With DFT (r2SCAN), we obtain for a (10-1) slab of Ti3Nb2Mo [No. 11] a γ_surf of 2.16 J/m2.

Calculations on Tm2CdGe2 [No. 127] with DFT (r2SCAN) yield a shear elastic modulus of 55 GPa and a Young's modulus E of 136 GPa.

With hybrid DFT (HSE06), we obtain for Bi2FeO6 [No. 11] a computed direct band gap of 2.30 eV.

With DFT (r2SCAN), we obtain for scandium metaphosphate [No. 9] a compression modulus of 49 GPa.

With DFT (r2SCAN), we obtain for a (011) slab of CuGeON [No. 26] (remark: may be polar) a γ_surf of 1.05 J/m2.

With DFT (r2SCAN), we obtain for the (32-51) surface of W6Mo [R-3] a workfunction of 4.41 eV.

With r²SCAN+rVV10, we obtain for Ag2HgSnTe4 [I-42m] (remark: without scattering by electrons) an aa component of the lattice thermal conductivity tensor at 300 K (BTE with r2SCAN force constants) of 0.71 W m-1 K-1, a lattice contribution to the thermal conductivity along b at 300 K (Boltzmann transport, r2SCAN meta-GGA) of 0.71 W m-1 K-1, a r2SCAN BTE lattice thermal conductivity along c at 300 K of 0.70 W m-1 K-1, a mean κ_lat at 300 K with no phonon–isotope scattering (r2SCAN phonon BTE) of 0.71 W m-1 K-1 and a largest principal value of the r2SCAN BTE lattice thermal conductivity tensor at 300 K of 0.71 W m-1 K-1.

Calculations on chalcopyrite MgSiP2 [I-42d] with HSE06+D3 yield a computed bandgap energy of 1.85 eV. Experiment gives it a band gap of 2.03 eV (chalcopyrite).